When Zn,O-codoped wurtzite GaN with 8.33% of the cation sites occupied by Zn and 8.33% of the anion sites by O (unstressed, disorder represented by a single Ga$_{44}$Zn$_4$N$_{44}$O$_4$ quasirandom cell) is calculated with DFT-HSE06 (remark: not checked against measurements), the cell length a is 3.192 Å and the cell parameter c is 5.185 Å. When a Ga atom (bonded to 4 O; to 5 O without the defect; 2.96 Å from the defect) at interstitial H (charge -1; as a hydroxyl; nearest metals Ga at 2.5 Å, Ga at 2.5 Å, Ga at 2.7 Å, Ga at 3.0 Å and Ga at 3.1 Å) in amorphous oxide of In and Ga in the atomic ratio 1:5 is calculated with HSE06 on r2SCAN geometries (remark: such values missed their lab check; a learned potential made the glass; metals trap two of the electrons, and in HSE06 such forms are almost never as stable as charge +1; includes a lasting rearrangement of the glass), the quadrupole interaction constant C_Q of the ⁷¹Ga nucleus is 14.1 MHz. When an O atom (bonded to 2 In and 1 Ga at 1.84 to 2.36 Å) in amorphous In-Ga-Zn-O (In:Ga:Zn = 5:1:6) (defect-free quenched configuration #3) is calculated with DFT-r2SCAN (remark: such values missed their lab check; a learned potential made the glass), the ¹⁷O quadrupolar coupling constant C_Q is 4.72 MHz and the asymmetry η$_Q$ of the quadrupole coupling tensor is 0.10. We ran B2GP-PLYP-D3(BJ)//ωB97X-D3(BJ) on gaseous OsMe⁻ (triplet, anion of: methylosmium) (remark: a ground state's spin is unsure; spin-contaminated) and found that its E$_{el}$(quintet) − E$_{el}$(triplet) is 0.15 eV. We ran ωB97M(2)//PBE0-D3(BJ) on the gas-phase reaction ZnCl(NiPr2) → ZnHCl + iPrN=CMe2 (remark: not checked against measurements) and found that its Δ‡H at 298 K (one step) is 168.7 kJ mol⁻¹. We ran PBE0-D3(BJ)//ωB97X-D3(BJ) on gaseous CHCl (name: chloromethylene) (remark: not checked against measurements) and found that its negative-ion vertical detachment energy is 1.68 eV. We ran r2SCAN+rVV10 on the reaction O-H* + GeCl4 → O-GeCl3* + HCl on amorphous Al$_2$O$_3$ film surface with an areal OH density of 7.2/nm² (supercell area of 1.11 nm²) (remark: this method missed its lab check on barriers; includes a surface proton's move; one patch of a glass that a learned potential made; the slab has a lower form) and found that its energy barrier with respect to the adsorbed state is 0.25 eV. We ran rev-vdW-DF2 on CH$_3$C(O)NCH$_2$ on Ni(111) and found that its ZPE change on adsorption is 0.04 eV, its q$_{ads}$ (Bader) is -0.61 e, its adsorbate-induced work function change, one adsorbate per 0.85 nm² is -1.08 eV and its ω$_{max}$ of the adsorbate (harmonic) is 3070 cm^-1.